DFT results

Hf4InC2Sb in P-6m2
functional: SevenNet-l3i5 (machine-learned potential)
softest optical mode frequency at q = 0 (negative if unstable): 35.05 cm-1

Zr3VMoC5 in Cm
functional: PET-OMat-S (machine-learned potential)
softest optical mode frequency at q = 0 (negative if unstable): 115.3 cm-1

Ti2Mn2Pd2AlGe in P-4m2
functional: PET-OMat-S (machine-learned potential)
softest optical mode frequency at q = 0 (negative if unstable): 106.6 cm-1

SrAg2Te2 in P-3m1
functional: HISS
softest optical mode frequency at q = 0 (negative if unstable): 38.39 cm-1

InMnAu2 in Fm-3m
functional: PBEsol
softest optical mode frequency at q = 0 (negative if unstable): 79.12 cm-1

Ta4Hf5 in P-3m1
functional: SevenNet-0 (machine-learned potential)
softest optical mode frequency at q = 0 (negative if unstable): 41.24 cm-1

Mg3Lu4Ga in P4/mmm
functional: PET-OMAD-S (machine-learned potential)
softest optical mode frequency at q = 0 (negative if unstable): 48.67 cm-1

SnZrO3 in P4mm
functional: MACE-MPA-0+D3(BJ) (machine-learned potential)
softest optical mode frequency at q = 0 (negative if unstable): -93.87 cm-1

Ti2Cu3Ga in Cmmm
functional: r2SCAN
remark: doubtful
softest optical mode frequency at q = 0 (negative if unstable): 116.0 cm-1

Ca2Ag3Ga in R-3m
functional: PBEsol
softest optical mode frequency at q = 0 (negative if unstable): 72.26 cm-1

IrNiSi in P4/nmm
functional: PBEsol
softest optical mode frequency at q = 0 (negative if unstable): 82.77 cm-1

MgSnC2N4 in R-3m
functional: PBEsol
softest optical mode frequency at q = 0 (negative if unstable): 38.34 cm-1
average high-frequency dielectric constant: 5.530
n_avg (long-wavelength limit, mean over directions): 2.352
refractive index difference ne − no: 0.763

FrCrTe2 in R-3m
functional: PBEsol
softest optical mode frequency at q = 0 (negative if unstable): 44.61 cm-1

SnAg2SbBi2 in Cm
functional: PET-MAD-S 1.6 (machine-learned potential)
remark: doubtful: it relaxed to a cell whose proportions differ from the given one's by over 8%
softest optical mode frequency at q = 0 (negative if unstable): 32.99 cm-1

Ti2V3Rh in R-3m
functional: SevenNet-0 (machine-learned potential)
softest optical mode frequency at q = 0 (negative if unstable): 52.97 cm-1

KNa4Br5 in Immm
functional: PBEsol
softest optical mode frequency at q = 0 (negative if unstable): 40.61 cm-1
average high-frequency dielectric constant: 2.869
n_avg (long-wavelength limit, mean over directions): 1.694

NiTl2F6 in P-3m1
functional: PBEsol
softest optical mode frequency at q = 0 (negative if unstable): 41.75 cm-1

Mo3NbCN3 in Amm2
functional: PBEsol
softest optical mode frequency at q = 0 (negative if unstable): -92.40 cm-1

In2GaB2N5 in Cm
functional: PET-MAD-S 1.6 (machine-learned potential)
softest optical mode frequency at q = 0 (negative if unstable): 70.92 cm-1

Sc6AsN5 in P31m
functional: SevenNet-l3i5 (machine-learned potential)
softest optical mode frequency at q = 0 (negative if unstable): 112.8 cm-1

AgNi in P4/mmm
functional: PBEsol
softest optical mode frequency at q = 0 (negative if unstable): 172.4 cm-1
real part of the complex refractive index at 589 nm: 2.383
real part of the complex refractive index at 193 nm: 1.244
absorption index k at 193 nm: 1.442

W2Co3Al in P4/mmm
functional: PBEsol
softest optical mode frequency at q = 0 (negative if unstable): 95.39 cm-1

Pd8In in I4/mmm
functional: PET-OMat-S (machine-learned potential)
softest optical mode frequency at q = 0 (negative if unstable): 107.5 cm-1

SrPdP2O6 in R3
functional: MACE-MPA-0 (machine-learned potential)
remark: doubtful: it relaxed to a cell whose proportions differ from the given one's by over 8%
softest optical mode frequency at q = 0 (negative if unstable): 74.38 cm-1

Fe2AgMg3 in P4/mmm
functional: EAM (force field)
softest optical mode frequency at q = 0 (negative if unstable): 64.97 cm-1

potassium uranate (K2UO4) in I4/mmm
functional: PBEsol
softest optical mode frequency at q = 0 (negative if unstable): 91.99 cm-1
average high-frequency dielectric constant: 3.847
n_avg (long-wavelength limit, mean over directions): 1.961
refractive index difference ne − no: -0.277

KInSe2 in R-3m
functional: HSE06
softest optical mode frequency at q = 0 (negative if unstable): 88.32 cm-1

WMoS3Se, 2D sheet
functional: r2SCAN
softest optical mode frequency at q = 0 (negative if unstable): 127.4 cm-1

LaFAt2 in R3m
functional: vdW-DF2
softest optical mode frequency at q = 0 (negative if unstable): 44.70 cm-1

C5H5BrNO4Re in P-1, at 2 GPa
functional: rVV10
softest optical mode frequency at q = 0 (negative if unstable): 28.98 cm-1

C6H14N4O4Te2 in P-1, at 1 GPa
functional: rVV10
softest optical mode frequency at q = 0 (negative if unstable): 46.20 cm-1

Sn5Ge6C in Pm
functional: PET-OMAD-S (machine-learned potential)
softest optical mode frequency at q = 0 (negative if unstable): 22.71 cm-1